PBEsol+DMFT run on Co2NiPt3 (No. 156) finished: largest lasting magnetic moment of any d shell in the paramagnetic regime = 1.526 Bohr magnetons, maximum instantaneous local moment of a d shell = 1.886 Bohr magnetons, QP mass enhancement = 3.088
PBEsol+DMFT run on Ni4In2SnSb (No. 6) finished: largest lasting magnetic moment of any d shell in the paramagnetic regime = 0.048 Bohr magnetons, maximum instantaneous local moment of a d shell = 0.958 Bohr magnetons, QP mass enhancement = 1.228
PBEsol+DMFT run on FeCo3Si2 (C2/m), at 7.5 GPa finished: largest lasting magnetic moment of any d shell in the paramagnetic regime = 2.119 Bohr magnetons, maximum instantaneous local moment of a d shell = 2.435 Bohr magnetons
PBEsol+DMFT run on Cr5Ir (No. 123) finished: largest lasting magnetic moment of any d shell in the paramagnetic regime = 0.427 Bohr magnetons, maximum instantaneous local moment of a d shell = 2.025 Bohr magnetons, QP mass enhancement = 1.317
PBEsol+DMFT run on TiVCr2N4 (No. 25), pressure: 3 GPa finished: largest lasting magnetic moment of any d shell in the paramagnetic regime = 2.293 Bohr magnetons, maximum instantaneous local moment of a d shell = 2.680 Bohr magnetons
PBEsol+DMFT run on TiPdAu (No. 107), under uniaxial strain of -2% in the [110] direction finished: largest lasting magnetic moment of any d shell in the paramagnetic regime = 0.131 Bohr magnetons, maximum instantaneous local moment of a d shell = 1.609 Bohr magnetons, QP mass enhancement = 1.164
PBEsol+DMFT run on GeCoSi (No. 62) finished: largest lasting magnetic moment of any d shell in the paramagnetic regime = 0.156 Bohr magnetons, maximum instantaneous local moment of a d shell = 1.361 Bohr magnetons, QP mass enhancement = 1.302
PBEsol+DMFT run on TiMoAs2 (No. 26) finished: largest lasting magnetic moment of any d shell in the paramagnetic regime = 0.068 Bohr magnetons, maximum instantaneous local moment of a d shell = 1.747 Bohr magnetons, QP mass enhancement = 1.135
PBEsol+DMFT run on Co4NiPt3 (Cm) finished: largest lasting magnetic moment of any d shell in the paramagnetic regime = 1.296 Bohr magnetons, maximum instantaneous local moment of a d shell = 1.790 Bohr magnetons, QP mass enhancement = 2.604
PBEsol+DMFT run on MnPdSeS3 (No. 8), under uniaxial strain of +1.6% in the [010] direction finished: largest lasting magnetic moment of any d shell in the paramagnetic regime = 3.228 Bohr magnetons, maximum instantaneous local moment of a d shell = 3.461 Bohr magnetons
PBEsol+DMFT run on Ti2V2CN3 (No. 65) finished: largest lasting magnetic moment of any d shell in the paramagnetic regime = 0.391 Bohr magnetons, maximum instantaneous local moment of a d shell = 1.802 Bohr magnetons, QP mass enhancement = 1.459
PBEsol+DMFT run on Fe3Co4Si (P4/mmm) finished: largest lasting magnetic moment of any d shell in the paramagnetic regime = 2.456 Bohr magnetons, maximum instantaneous local moment of a d shell = 2.703 Bohr magnetons
PBEsol+DMFT run on fcc Fe, under uniaxial strain of -1.5% in the [110] direction finished: largest lasting magnetic moment of any d shell in the paramagnetic regime = 1.807 Bohr magnetons, maximum instantaneous local moment of a d shell = 2.409 Bohr magnetons, QP mass enhancement = 4.529
PBEsol+DMFT run on Ti4AlC2Se (No. 187) finished: largest lasting magnetic moment of any d shell in the paramagnetic regime = 0.054 Bohr magnetons, maximum instantaneous local moment of a d shell = 1.556 Bohr magnetons, QP mass enhancement = 1.114
PBEsol+DMFT run on Mg2ZrRh4Ge (P4/mmm) finished: largest lasting magnetic moment of any d shell in the paramagnetic regime = 0.006 Bohr magnetons, maximum instantaneous local moment of a d shell = 1.119 Bohr magnetons, QP mass enhancement = 1.066
PBEsol+DMFT run on TiMnIrPt (No. 47), in the TiMnCoPt lattice finished: largest lasting magnetic moment of any d shell in the paramagnetic regime = 2.498 Bohr magnetons, maximum instantaneous local moment of a d shell = 2.961 Bohr magnetons
PBEsol+DMFT run on FeIr4In3 (No. 123), in the FeIr4Al3 lattice finished: largest lasting magnetic moment of any d shell in the paramagnetic regime = 2.777 Bohr magnetons, maximum instantaneous local moment of a d shell = 2.926 Bohr magnetons
PBEsol+DMFT run on VCrMnGe (No. 216), -3.6% strain along [110], no Poisson relaxation finished: largest lasting magnetic moment of any d shell in the paramagnetic regime = 0.640 Bohr magnetons, maximum instantaneous local moment of a d shell = 2.030 Bohr magnetons, QP mass enhancement = 1.625
PBEsol+DMFT run on MnCo3Ga2 (P-3m1), +2.4% uniaxial strain along [1-100] finished: largest lasting magnetic moment of any d shell in the paramagnetic regime = 3.383 Bohr magnetons, maximum instantaneous local moment of a d shell = 3.575 Bohr magnetons
PBEsol+DMFT run on Ir3NiSi2 (No. 115) finished: largest lasting magnetic moment of any d shell in the paramagnetic regime = 0.078 Bohr magnetons, maximum instantaneous local moment of a d shell = 0.999 Bohr magnetons, QP mass enhancement = 1.077
PBEsol+DMFT run on Mn2Co5Si (No. 55) (remark: doubtful: the cells may differ in a second way, such as a distortion that only some of them made, so their differences needn't come from the stated change) finished: largest lasting magnetic moment of any d shell in the paramagnetic regime = 3.168 Bohr magnetons, maximum instantaneous local moment of a d shell = 3.416 Bohr magnetons
PBEsol+DMFT run on FePtO3 (No. 148) (remark: not the ground state) finished: largest lasting magnetic moment of any d shell in the paramagnetic regime = 3.806 Bohr magnetons, maximum instantaneous local moment of a d shell = 3.845 Bohr magnetons
PBEsol+DMFT run on Ru5Pt4 (I4/mmm), +1% uniaxial strain along [110] finished: largest lasting magnetic moment of any d shell in the paramagnetic regime = 0.158 Bohr magnetons, maximum instantaneous local moment of a d shell = 1.597 Bohr magnetons, QP mass enhancement = 1.174
PBEsol+DMFT run on W2CoAl3 (No. 166) finished: largest lasting magnetic moment of any d shell in the paramagnetic regime = 0.098 Bohr magnetons, maximum instantaneous local moment of a d shell = 1.343 Bohr magnetons, QP mass enhancement = 1.169